Bi_Sb (next to 6 Te) in Sb4S3SeTe2 (space group Cm) (1 in 12) was studied in SCAN+rVV10, where its ΔE_sub equals 0.0 eV.
V substituting for Nb (next to 2 Au and 12 Nb) in Nb3Au2 (space group I4/mmm) (1 in 15) was studied in GGA-PBEsol, where its ΔE_sub equals 0.3 eV.
Zn_Al (next to 1 Ag, 6 Al and 5 Cu) in Al5Cu2Ag3 (space group Cm) (1 in 15) was studied in HSE, where its ΔE_sub equals -0.1 eV.
Within r2SCAN+D3(BJ)-ATM, Ga_Te in a sheet of TeSe2 (1 in 16) is found to have a ΔE_sub of -1.0 eV.
Within mBEEF, Sn_In (next to 1 As and 5 Sb) in In7As3Sb4 (space group C2/m) (1 in 21) (remark: doubtful: it includes the strain energy of another functional's geometry) is found to have a ΔE_sub of 0.0 eV.
Within SevenNet-0 (machine-learned potential), La_Ti in C11b PdTi2 (1 in 18) is found to have a ΔE_sub of 1.3 eV.
S substituting for Te in CuInSiTe4 (space group I-4) (1 in 20) was studied in r²SCAN, where its ΔE_sub equals -0.6 eV.
Within r2SCAN+rVV10, Nb_Si in beta-strontium orthosilicate (1 in 4) is found to have a ΔE_sub of 3.2 eV.
Within r²SCAN, Zn_Co in Co4Zr3Ge4 (space group C2/m) (1 in 12) is found to have a ΔE_sub of 0.1 eV.
Li_Au (12-fold site) in Cu2AgAu4 (space group Pbam) (1 in 16) was studied in r²SCAN, where its ΔE_sub equals -1.0 eV.
C_As (next to 3 As and 1 Fe) in FeAs4 (space group C2/m) (1 in 24) was studied in SevenNet-l3i5 (machine-learned potential), where its ΔE_sub equals 2.8 eV.
Fe_Si in X1-lanthanum oxyorthosilicate (1 in 4) was studied in HSE, where its ΔE_sub equals 5.8 eV.
Within WC, Zn_Al in aluminum diboride (space group P6/mmm) (1 in 8) (remark: doubtful: it includes the strain energy of another functional's geometry) is found to have a ΔE_sub of 0.8 eV.
Within r²SCAN, Ag_Pb in a sheet of PbFAt (1 in 8) is found to have a ΔE_sub of 2.2 eV.
Ca_Pd in CdI2-type palladium ditelluride (1 in 9) was studied in PET-MAD-S 1.6 (machine-learned potential), where its ΔE_sub equals -0.5 eV.
Within DFT-LDA, P_Bi in BiCa4Te2Br (space group I4/mmm) (1 in 5) (remark: doubtful: it includes the strain energy of another functional's geometry) is found to have a ΔE_sub of -0.8 eV.